| Compound | Space group | Functional | Result |
|---|---|---|---|
| Ga2B3 | P-1, #2 | r2SCAN meta-GGA | calculated band gap 0.0 eV |
| Ga3Bi5 | I4/mmm, #139 | r2SCAN+rVV10 | ΔEf 0.1 eV atom⁻¹ |